{"compound": "low-density amorphous InGaZnO4 (5.53 g/cm³)", "system": "Ga atom (bonded to 4 O; 3.40 Å from the defect) at interstitial H (charge -1; as H on metal; nearest metals In at 1.8 Å, In at 2.0 Å, In at 3.3 Å, Zn at 3.4 Å and Ga at 3.4 Å)", "method": "r2SCAN meta-GGA", "remark": "such values missed their lab check; a learned potential made the glass; usually not the lowest form at this charge", "⁷¹Ga C_Q [MHz]": -23.6, "asymmetry parameter of the nuclear quadrupole interaction": 0.87}
{"compound": "am-Ga2O3", "system": "Ga atom (bonded to 5 O; 2.62 Å from the defect) at interstitial H (charge +1; as a hydroxyl; nearest metals Ga at 2.5 Å, Ga at 2.6 Å, Ga at 2.6 Å, Ga at 3.2 Å and Ga at 3.3 Å)", "method": "r2SCAN meta-GGA", "remark": "such values missed their lab check; a learned potential made the glass", "⁷¹Ga C_Q [MHz]": 20.3, "asymmetry parameter of the nuclear quadrupole interaction": 0.43}